Simulation summary

- Fe2CoAlC in P4/mmm, tetragonal: PBEsol (remark: without LO-TO splitting) maximum zone-center phonon frequency (no LO-TO splitting) 719 1/cm
- VSn2TaO8 in Immm: MACE-MPA-0 (machine-learned potential) (remark: without LO-TO splitting) maximum zone-center phonon frequency (no LO-TO splitting) 763 1/cm
- CoPt4Zn in P4/mmm, tetragonal: PBEsol (remark: without LO-TO splitting) maximum zone-center phonon frequency (no LO-TO splitting) 251 1/cm
- BaCdPt in P4/nmm: SOGGA (remark: without LO-TO splitting) maximum zone-center phonon frequency (no LO-TO splitting) 135 1/cm